Computed values

ordered Sn0.25Ge0.125Si0.625 (space group Pm)
functional: DFT-LDA
remark: doubtful: the gap is so narrow that the bands may be inverted
electron effective mass: 0.33 m0